Simulation summary

When Po6Bi5AsSe3 (space group Cm) is calculated with rev-vdW-DF2, the mean atomic volume is 33.3 Å³/atom.
We ran SevenNet-0 (machine-learned potential) on Ga3Al2NP4 (space group No. 8) and found that its mean atomic volume is 18.9 Å³/atom.
We ran SOGGA on PtCuBi2 (space group P-3m1) and found that its mean atomic volume is 21.5 Å³/atom.
We ran PBEsol on Ac4Cu4O4Se3S (space group I4mm) and found that its mean atomic volume is 18.4 Å³/atom.
We ran HSE06 on Tl2CdGeS4 (space group No. 121) and found that its mean atomic volume is 25.6 Å³/atom.
We ran PBEsol on Sc2FeZnB (space group No. 12) and found that its mean atomic volume is 15.6 Å³/atom.
When ZrTi2WN2 (space group Amm2) is calculated with r2SCAN, the mean atomic volume is 13.1 Å³/atom.
We ran HSE06 on RuPdSb (space group No. 216) and found that its mean atomic volume is 18.2 Å³/atom.
When La2Pt2SiGe3 (space group Amm2) is calculated with PET-MAD-S 1.6 (machine-learned potential), the mean atomic volume is 20.8 Å³/atom.
When BaGa3Al (space group I4mm) is calculated with PBEsol, the mean atomic volume is 22.1 Å³/atom.
We ran rev-vdW-DF2 on Sn4Ge4Se3STe4 (space group No. 8) and found that its mean atomic volume is 27.3 Å³/atom.
When Ta3Mo (space group No. 225) is calculated with EAM (force field), the mean atomic volume is 17.3 Å³/atom.
We ran PBEsol on Sr3InGaSn2 (space group Imm2) and found that its mean atomic volume is 31.5 Å³/atom.
We ran LDA on Cs2MgFeH6 (space group No. 164) and found that its mean atomic volume is 15.0 Å³/atom.
When CaYPt4In2 (space group No. 187) is calculated with PET-OMat-S (machine-learned potential), the mean atomic volume is 20.9 Å³/atom.
We ran r2SCAN on Ta4Nb4Cr12Co3Ni (space group No. 12) (remark: doubtful) and found that its mean atomic volume is 13.5 Å³/atom.
We ran r2SCAN on CaCoNiSi2 (space group No. 119) and found that its mean atomic volume is 14.9 Å³/atom.
When Ba4AgIn (space group No. 123) is calculated with PBEsol, the mean atomic volume is 42.6 Å³/atom.
We ran SevenNet-0 (machine-learned potential) on Ba2GaAsP (space group No. 59) and found that its mean atomic volume is 31.2 Å³/atom.
When Ir4Rh4Zn4Al3In (space group No. 111) is calculated with HSE06, the mean atomic volume is 13.8 Å³/atom.
When La2Au3CuAl4 (space group No. 115) is calculated with PBEsol, the mean atomic volume is 19.9 Å³/atom.
We ran PBEsol on Y5AgSeS3 (space group No. 8) and found that its mean atomic volume is 21.7 Å³/atom.
When MgSc3In (space group No. 63) is calculated with PET-MAD-S 1.6 (machine-learned potential), the mean atomic volume is 23.1 Å³/atom.
We ran PBEsol on Mg4SnTeSe4 (space group Cm) and found that its mean atomic volume is 28.6 Å³/atom.
When YFeGe (space group No. 139) is calculated with SevenNet-l3i5 (machine-learned potential), the mean atomic volume is 17.9 Å³/atom.
When Ti2Pd2GaSb (space group I-42d) is calculated with PBEsol, the mean atomic volume is 18.2 Å³/atom.
We ran MACE-MPA-0 (machine-learned potential) on LaIr2O6 (space group No. 162) and found that its mean atomic volume is 14.0 Å³/atom.
We ran MS-B86bl on Zr4CO (space group No. 10) and found that its mean atomic volume is 16.7 Å³/atom.
When Zn3TeSe2 (space group No. 24) is calculated with Stillinger-Weber (force field), the mean atomic volume is 23.5 Å³/atom.
We ran r2SCAN on Au2AgZn (space group No. 166) and found that its mean atomic volume is 16.7 Å³/atom.
We ran r2SCAN on LiZn3Sc8Ni4 (space group I4/mmm) and found that its mean atomic volume is 17.2 Å³/atom.
When Mg2Cd3S5 (space group No. 166) is calculated with PBEsol, the mean atomic volume is 18.8 Å³/atom.